HSE06 predicts that a (11-20)-oriented surface of RhNiCu2 (R-3m, no. 166) (thickness t = 3.9 Å) (remark: doubtful: it includes the strain energy of another functional's geometry) has a surface energy of 1.76 J/m^2.
r²SCAN predicts that the (11-20) surface of Hf3ZrN3 (R3m) (4.8 Å film) has a ⟨dNN⟩ of 2.097 Å, a film thickness t from the outermost nuclear positions of 3.203 Å and a smallest interatomic separation of 1.994 Å.
mBEEF predicts that the (110) surface of Sr2InSn (Fm-3m) (8.5 Å film) (remark: doubtful: it includes the strain energy of another functional's geometry) has a surface energy of 0.52 J/m^2.
r²SCAN+rVV10 gives a neutral F vacancy (site 3 of 3) in RbBeF3 (P212121) (40-atom cell, from the pure elements) an energy of formation of 7.13 eV.
PET-OMat-S (machine-learned potential) predicts that Li6Ce2Bi3As (Cm, no. 8) has a bulk modulus K of 37 GPa.
r²SCAN predicts that the (0001) surface of Ca2Mg4Zn (R-3m) (14.8 Å film) has a DOS within ~0.2 eV of EF of 0.664 states/eV per atom.
LDA gives Zr substituting for Nb in Nb2Ga3Al3 (P-4m2) (1 in 8) a computed gap between the highest occupied and lowest unoccupied levels of 0.000 eV.
r²SCAN+D3(BJ) gives the As_S defect (site 4 of 4) in TaW3S8 (Imm2, no. 44) (1-in-16 replacement) a substitution energy E_sub of 2.33 eV.